crystal; case; method; remark; result
a-InGaZnO4; "14 non-hydroxyl O atoms (those within 4 Å of the defect) at interstitial H (charge +1; as a hydroxyl; nearest metals In at 2.5 Å, In at 2.7 Å, Ga at 2.7 Å, Ga at 2.9 Å and In at 3.1 Å)"; r²SCAN; "not checked against measurements; a learned potential made the glass; without the cell's charged background, about 0.2 eV higher per unit of positive charge"; mean O 1s binding energy shift in the initial-state approximation, relative to the same atoms without the defect 0.06 eV
amorphous indium-zinc oxide (1:3 In:Zn); "11 non-hydroxyl O atoms (those within 4 Å of the defect) at interstitial H (charge -1; as a hydroxyl; nearest metals Zn at 2.2 Å, Zn at 2.3 Å, Zn at 2.4 Å, Zn at 2.6 Å and In at 2.8 Å)"; r²SCAN; "not checked against measurements; a learned potential made the glass; it may ionize in a larger cell; metals trap two of the electrons, and in HSE06 such forms are almost never as stable as charge +1; without the cell's charged background, about 0.2 eV higher per unit of positive charge"; mean O 1s binding energy shift in the initial-state approximation, relative to the same atoms without the defect -0.10 eV
a-In2O3; "15 O atoms (those within 4 Å of the defect) at an O vacancy holding one H (charge -1; as H on metal; the missing O was bonded to 3 In; nearest metals In at 2.1 Å, In at 2.4 Å, In at 2.5 Å, In at 3.2 Å and In at 3.6 Å)"; r²SCAN; "not checked against measurements; a learned potential made the glass; it may ionize in a larger cell; metals trap two of the electrons, and in HSE06 such forms are almost never as stable as charge +1; includes a lasting rearrangement of the glass; without the cell's charged background, about 0.2 eV higher per unit of positive charge"; mean O 1s binding energy shift in the initial-state approximation, relative to the same atoms without the defect -0.10 eV
amorphous InGaZnO_x (In/Ga/Zn molar ratio 3/1/1); "12 non-hydroxyl O atoms (those within 4 Å of the defect) at interstitial H (charge +1; as a hydroxyl; nearest metals In at 2.6 Å, In at 2.6 Å, In at 3.0 Å, Ga at 3.2 Å and In at 3.8 Å)"; r²SCAN; "not checked against measurements; a learned potential made the glass; without the cell's charged background, about 0.2 eV higher per unit of positive charge"; mean O 1s binding energy shift in the initial-state approximation, relative to the same atoms without the defect 0.07 eV
amorphous InGaZnO_x (In/Ga/Zn molar ratio 1/3/2); "13 O atoms (those within 4 Å of the defect) at an O vacancy (charge 0; the missing O was bonded to 2 In, 1 Ga and 1 Zn; nearest metals In at 1.8 Å, In at 1.9 Å, Ga at 2.2 Å, Zn at 2.5 Å and Ga at 3.6 Å)"; r²SCAN; "not checked against measurements; a learned potential made the glass"; mean O 1s binding energy shift in the initial-state approximation, relative to the same atoms without the defect 0.00 eV
amorphous In-Ga-Zn oxide (In:Ga:Zn = 2:1:1); 99 O atoms, defect-free, quenched sample 6; r²SCAN; "not checked against measurements; a learned potential made the glass"; "site-averaged initial-state O 1s core-electron binding energy (CEBE) shift in the 1 In + 1 Ga + 2 Zn coordination environment (4 sites, zero at the mean of all O) 0.08 eV; site-averaged O 1s binding energy shift ΔEB without final-state effects for the 4 atoms with a first coordination shell of 1 In and 3 Zn, relative to the overall O average 0.03 eV"
amorphous In-Ga-Zn oxide (In:Ga:Zn = 2:2:1); "10 non-hydroxyl O atoms (those within 4 Å of the defect) at interstitial H (charge +1; as a hydroxyl; nearest metals Ga at 2.3 Å, Ga at 2.5 Å, Ga at 2.5 Å, In at 2.6 Å and Zn at 3.0 Å)"; r²SCAN; "not checked against measurements; a learned potential made the glass; without the cell's charged background, about 0.2 eV higher per unit of positive charge"; mean O 1s binding energy shift in the initial-state approximation, relative to the same atoms without the defect 0.24 eV
amorphous In-Ga-Zn oxide (In:Ga:Zn = 2:1:2); "11 O atoms (those within 4 Å of the defect) at an O vacancy (charge +2; the missing O was bonded to 2 In, 1 Ga and 1 Zn; nearest metals Zn at 1.9 Å, Ga at 2.0 Å, In at 2.4 Å, In at 2.6 Å and Ga at 3.3 Å)"; r²SCAN; "not checked against measurements; a learned potential made the glass; without the cell's charged background, about 0.2 eV higher per unit of positive charge"; mean O 1s binding energy shift in the initial-state approximation, relative to the same atoms without the defect 0.23 eV